Simulation summary

crystal & space group & method & formation energy [eV/atom] & experiment \\
\hline
RhPt3In & Cmcm, orthorhombic & PBEsol & -0.23 & - \\
HfB & Cmcm & r²SCAN & -0.78 & HfB (phase not stated): formation enthalpy = -47 kcal/mol (298 K) \\